Computed values

At the r2SCAN+rVV10 level, the (001) tetragonal Mo2WO6 surface (P4_2/mnm) (d_slab = 12.1 Å) shows a density of states N(E) averaged over approximately EF ± 0.2 eV of 0.361 states/eV per atom.
At the r2SCAN+D3(BJ)-ATM level, the V_N× defect (site 1 of 2) in tetragonal In8N3As5 (I-4m2) (supercell size: 32 atoms) shows a density of states N(E) averaged over approximately EF ± 0.4 eV of 0.243 states/eV per atom.
At the GGA-PBEsol level, the (100) tetragonal ZnAcPO surface (P4/nmm) (d_slab = 10.2 Å) shows an EA of 2.91 eV.
At the DFT-LDA level, the H_i× defect in orthorhombic In3Sc4N7 (Imm2) (supercell size: 28 atoms) (remark: doubtful) shows a net spin magnetic moment per cell of 0.001 Bohr magnetons and a max. atomic spin moment ms of 0.000 Bohr magnetons.
At the r²SCAN level, Cd3Hg2SeS4 (Imm2) shows a V/N of 26.4 Å³/atom.
At the HSE03 level, the (110) monoclinic HgPb2O2Cl2 surface (C2/m) (d_slab = 3.7 Å) shows a calculated smallest valence-to-conduction band gap at the same k-point of 4.065 eV.
According to rSCAN, a neutral Al-on-P antisite in GaAlPAs (P3m1) (36-atom cell, from the pure elements) (remark: doubtful: it includes the strain energy of another functional's geometry) has an E_form of 4.20 eV.
According to SCAN+rVV10, the Te_Pb× defect (site 7 of 7) in orthorhombic Pb7S5SeTe (Imm2) (supercell size: 28 atoms) has a net spin magnetic moment per cell of 0.000 Bohr magnetons and a max. atomic spin moment ms of 0.000 Bohr magnetons.
According to GGA-PBEsol, the (010) monoclinic InPt2SrSb surface (P2_1/m) (d_slab = 9.0 Å) has a surface energy of 0.86 J/m2.
According to r²SCAN, the (10-10) trigonal CrTaN surface (P31m) (d_slab = 8.7 Å) (remark: doubtful) has a work function of 3.79 eV.
According to HISS, orthorhombic TiZnO3 (Cmc2_1) (remark: doubtful) has an electron band mass of 2.17 m0.
According to MS-B86bl, the (11-20) surface of YIr2O6 (P-31m) (5.2 Å film) (remark: not the ground state) has a magnetic moment of 0.32 μB/atom.
According to optB88-vdW, the (010) monoclinic AlSr2GeAs surface (P2_1/m) (d_slab = 12.8 Å) has an EA of 3.19 eV.
At the DFT-LDA level, the (10-10) hexagonal Al3PtY3Ge2 surface (P-62m) (d_slab = 18.0 Å) (remark: doubtful: it includes the strain energy of another functional's geometry) shows a surface energy of 1.35 J/m2.
At the DFT-LDA level, a (001) film of InSe (about 9 Å thick) (remark: doubtful) shows a work function of 4.57 eV.
At the HSE level, the (11-20) surface of YAlCO (P63mc) (5.1 Å film) shows a calculated smallest valence-to-conduction band gap at the same k-point of 1.374 eV.
At the r²SCAN level, the C_i× defect in trigonal Nb4Ta2C3N3 (P-3m1) (supercell size: 48 atoms) shows a greatest distance moved by any host atom of 1.105 Å.
At the DFT-LDA level, the (11-20) rhombohedral Ni6Pd surface (R-3m) (d_slab = 6.3 Å) (remark: doubtful: it includes the strain energy of another functional's geometry) shows a surface energy of 2.84 J/m2.
At the GGA-PBEsol level, the V_Ba× defect in monoclinic SrBa2B2O6 (C2/m) (vs. pure elements, 33 atoms/cell) shows an E_form of 7.85 eV.
At the AM05 level, Sb substituting for Sn (site 2 of 3) in MgLa2Sn8 (Cmmm) (1 in 24) shows a density of states N(E) averaged over approximately EF ± 0.4 eV of 0.540 states/eV per atom.
According to GGA-PBEsol, a neutral Mg vacancy in Mg2Au9Zn (P4/mmm) (24-atom cell) has a density of states N(E) averaged over approximately EF ± 0.4 eV of 0.305 states/eV per atom.
According to r²SCAN, the (110) surface of Sc3ZrPd2 (P4/mmm) (9.3 Å film) has a surface energy of 1.29 J/m2.
According to BEEF-vdW, orthorhombic RuTa2 (Cmcm) has a density of states N(E) averaged over approximately EF ± 0.4 eV of 0.797 states/eV per atom.
According to r2SCAN+SOC, trigonal Ga2Ir2LaSr (P-3m1) has a density of states N(E) averaged over approximately EF ± 0.4 eV of 0.561 states/eV per atom.